{"formula": "(111) face of bare copper", "case": "ordered monolayer of the carboxylic acid C13H26O2 (R-COOH → RCOO* + ½ H2, R = dodecyl), coverage 3.64 molecules nm⁻², 1 per surface cell", "xc": "r2SCAN+rVV10 on rev-vdW-DF2 geometries", "remark": "not checked against measurements", "grafting energy per molecule from the vapour onto the ungrafted surface (favourable when negative) [eV]": -1.74, "work function of the unfunctionalized surface [eV]": 4.95}